DFT results

CaAl2Si2-type BaCd2As2; r²SCAN with spin–orbit coupling (remark: The undoped crystal's own electrons and holes change the coefficient by 10 μV/K or more up to 10¹⁹ per cm³ at 900 K, and the second set's often at heavier doping and lower temperature too. Those values hang on the gap, and on giving electrons and holes the same relaxation time. r2SCAN usually makes a gap too narrow. HSE06 gives these bands a gap of 0.88 eV); σ_aa/τ at zero doping and T = 600 K: 0.010 ×10¹⁸ per Ω m s; σ_aa/τ at zero doping and T = 900 K: 0.17 ×10¹⁸ per Ω m s; c-axis electrical conductivity per relaxation time σ/τ of the undoped material at 600 K: 0.0017 ×10¹⁸ per Ω m s; c-axis electrical conductivity per relaxation time σ/τ of the undoped material at 900 K: 0.034 ×10¹⁸ per Ω m s
infinite-layer LaNiO2, for T = 300 K; r²SCAN+U; lattice thermal conductivity along the a axis within a single 100 nm grain: 5.7 W m-1 K-1; single-grain lattice thermal conductivity κ_l (b axis, 100 nm grain): 5.7 W m-1 K-1; c-axis lattice thermal conductivity of a single 100 nm grain: 5.1 W m-1 K-1